DFT results

At the PBEsol on r2SCAN+rVV10 geometries level, a shorted capacitor of monoclinic (P21/c) Hf0.5Zr0.5O2 (001) between Ni(001) electrodes (8 cation planes thick, ordered alloy, clamped to the polar phase's lattice, twofold axis a along the polar phase's long axis, fcc Ni strained to fit the film, abrupt single-domain model) (remark: the same calculation in HSE06 missed its lab check) shows an average electron Schottky barrier of the top and bottom interfaces of 1.06 eV and a hole Schottky barrier φ_p (top and bottom interface average) of 2.74 eV.
According to r2SCAN+rVV10, a shorted capacitor of polar (Pca21) Hf0.5Zr0.5O2 (111) between Pt(111) electrodes (6 cation planes thick, ordered alloy, fcc Pt strained to fit the film, abrupt single-domain model, polarization counted from cubic fluorite, with 1/2 O added and 1/2 H added for each outermost cation at its top interface, polarized away from the top interface) (remark: the same calculation in HSE06 missed its lab check; an electrode reconstructed) has a Φ_n (P pointing away from the interface) of 2.93 eV, an electron barrier height for polarization directed toward the interface of 2.37 eV, a hole Schottky barrier height with polarization pointing away from the interface of 1.66 eV and a φ_Bp at the interface where P points from the film into the electrode of 2.22 eV.